{"formula": "spinel cadmium aluminate", "xc": "DFT (r2SCAN)", "remark": "doubtful", "hole mass (harmonic mean over directions) [m_e]": 0.786}
{"formula": "FeNa2O3", "sg": "Cmc21", "xc": "LDA+U", "remark": "doubtful", "hole mass (harmonic mean over directions) [m_e]": 2.381}
{"formula": "CuLaSTe", "sg": "P21/c", "case": "biaxially strained by -1.5% in the (010) plane", "xc": "PBE+D3", "hole mass (harmonic mean over directions) [m_e]": 0.279, "energy relative to the unstrained cell [meV/atom]": 3.851, "mean in-plane stress, positive in tension [GPa]": -1.848}
{"formula": "ZrCdCSe", "sg": "P3m1", "xc": "DFT-PBE", "remark": "doubtful", "hole mass (harmonic mean over directions) [m_e]": 0.801}
{"formula": "Sb2GaN3", "sg": "Cm", "xc": "DFT-PBEsol", "hole mass (harmonic mean over directions) [m_e]": 0.746}
{"formula": "wurtzite gallium nitride", "sg": "P63mc", "case": "biaxially strained by +0.75% in the (0001) plane", "xc": "PBE+D3(BJ)", "hole mass (harmonic mean over directions) [m_e]": 0.376, "energy relative to the unstrained cell [meV/atom]": 1.671, "mean in-plane stress, positive in tension [GPa]": 2.939, "measured": "unstrained GaN (P63mc): hole mass = 0.6 m_e (300 K)"}
{"formula": "SnHfZn2O6", "sg": "R3", "case": "at a pressure of 8 GPa", "xc": "r²SCAN+rVV10", "remark": "doubtful", "hole mass (harmonic mean over directions) [m_e]": 2.976}
{"formula": "ordered Si0.5Ge0.5", "sg": "Imm2", "case": "+1% biaxial strain in (010), no Poisson relaxation", "xc": "vdW-DF2", "hole mass (harmonic mean over directions) [m_e]": 0.134}
{"formula": "Ga3ScO6", "sg": "Cm", "xc": "PW91", "remark": "doubtful", "hole mass (harmonic mean over directions) [m_e]": 1.109}
{"formula": "Fe2Se3O9", "sg": "P63/m", "xc": "DFT (r2SCAN)", "remark": "not the ground state; doubtful", "hole mass (harmonic mean over directions) [m_e]": 3.313}
{"formula": "Si7Ge4Sn3", "sg": "Cm", "xc": "optB88-vdW", "hole mass (harmonic mean over directions) [m_e]": 0.086, "shear modulus (Hill average) [GPa]": 46.27, "Young's modulus (Hill average) [GPa]": 110.9, "Poisson's ratio (Hill average)": 0.198, "Vickers hardness (empirical estimate) [GPa]": 6.986}
{"formula": "Sr2SeSO2", "sg": "Cc", "xc": "PBE+D4", "hole mass (harmonic mean over directions) [m_e]": 1.496}
{"formula": "Zn8S4Se3Te", "sg": "P3m1", "xc": "GLLB-SC", "hole mass (harmonic mean over directions) [m_e]": 0.325}
{"formula": "TaPb2LaO6", "sg": "C2/m", "case": "biaxially strained by +1.2% in the (001) plane", "xc": "DFT-PBEsol", "hole mass (harmonic mean over directions) [m_e]": 0.800, "energy relative to the unstrained cell [meV/atom]": 1.703, "mean in-plane stress, positive in tension [GPa]": 1.504}
{"formula": "maricite-type sodium manganese phosphate", "xc": "DFT (r2SCAN)", "remark": "not the ground state; doubtful", "hole mass (harmonic mean over directions) [m_e]": 4.894}
{"formula": "GeSi2", "sg": "Imma", "xc": "DFT (LDA)", "hole mass (harmonic mean over directions) [m_e]": 0.181}